Calculated properties

With HSE06, we obtain for a defect pair of a B substitutional and a Pt substitutional (B_Si–Pt_Si) in diamond cubic Si [Fd-3m] (spin-polarized, total moment 0 μB at charge state +1 and 1 μB at charge state 0) (remark: such barriers missed their lab check, and real ones can be far lower) a Marcus activation energy for electron capture by the defect in charge state +1 of 1.88 eV and a Marcus activation energy for hole capture by the defect in charge state 0 of 0.11 eV.

With r2SCAN, we obtain for N on O's site next to a vacancy of Ga in β-Ga2O3 [C2/m] (on the Ga site with 4 O neighbours at a mean 1.84 Å and the O site with 3 Ga neighbours at a mean 1.87 Å, net spin 0 μB at charge +2 and 1 μB at charge +1) (remark: one charge is never the lowest (negative U); the same atoms are lower as another defect; it has rearranged away from the named sites; the host also self-traps holes; from an extrapolated curve; such barriers missed their lab check, and real ones can be far lower) a Marcus activation energy for hole capture by the defect in charge state +1 of 0.01 eV.

Calculations on a defect pair of a Cd atom occupying a Ga lattice site and a Ga vacancy (Cd_Ga–V_Ga) in alpha-GaN (total magnetization (μB): 2 for q = 0, 3 for q = -1, metastable minimum for q = 0) with HSE06 (remark: the same atoms are lower as another defect; may be a broken-symmetry spin state; the spin is unsure; the carrier changes its orbital on the way; such barriers missed their lab check, and real ones can be far lower) yield a Marcus activation energy for hole capture by the defect in charge state -1 of 0.18 eV.

With DD-r2SCAN, we obtain for a defect pair of a N atom occupying an O lattice site and an O vacancy (N_O–V_O) in monoclinic HfO2 [P21/c] (at O sites with 3 Hf neighbors (average 2.08 Å) and 3 Hf neighbors (average 2.08 Å), spin moment 0 μB in the +3 charge state and 1 μB in the +2 charge state, with the +3 charge state in a metastable structure) (remark: a lower electronic state was found; one charge is never the lowest (negative U); the carrier changes its orbital on the way; one vibration describes it poorly; such barriers missed their lab check, and real ones can be far lower) a Marcus activation energy for electron capture by the defect in charge state +3 of 0.34 eV.

With HISS, we obtain for Mg on Al's site in alpha-Al2O3 [R-3c] (net spin 2 μB at charge +1 and 1 μB at charge 0) (remark: from an extrapolated curve; such barriers missed their lab check, and real ones can be far lower) a Marcus activation energy for hole capture by the defect in charge state 0 of 0.13 eV.

Calculations on a vacancy of In next to a vacancy of O in bixbyite In2O3 [Ia-3] (on the In site with 6 O neighbours at a mean 2.19 Å, net spin 1 μB at charge 0 and 0 μB at charge -1) with HISS (remark: one charge is never the lowest (negative U); the host also self-traps holes; such barriers missed their lab check, and real ones can be far lower) yield a Marcus activation energy for hole capture by the defect in charge state -1 of 0.08 eV.

With DD-r2SCAN, we obtain for Cl on C's site next to vanadium (V, which isn't a vacancy) on Si's site in 4H-SiC [P63mc] (on the quasi-cubic site of C and the quasi-cubic site of Si, net spin 2 μB at charge +2 and 3 μB at charge +1) (remark: the spin is unsure; other motions may carry the capture; the carrier moves to other atoms on the way, and a lower barrier may exist; such barriers missed their lab check, and real ones can be far lower) a Marcus activation energy for electron capture by the defect in charge state +2 of 0.15 eV.

Calculations on Sn on Ga's site next to Zn on Ga's site in InGaZnO4 [P2/m] (with its cations ordered, net spin 1 μB at charge +1 and 0 μB at charge 0) with DD-r2SCAN (remark: from an extrapolated curve; such barriers missed their lab check, and real ones can be far lower) yield a Marcus activation energy for electron capture by the defect in charge state +1 of 1.00 eV, a classical barrier for hole capture at charge state 0 (configuration-coordinate diagram) of 0.01 eV and a Marcus activation energy for hole capture by the defect in charge state 0 of 0.02 eV.

With HSE06, we obtain for an Y substitutional (Y_C) in diamond (C) (spin-polarized, total moment 1 μB at charge state +2 and 0 μB at charge state +1) (remark: may be a broken-symmetry spin state; the spin is unsure; the carrier changes its orbital on the way; such barriers missed their lab check, and real ones can be far lower) a Marcus activation energy for hole capture by the defect in charge state +1 of 0.01 eV.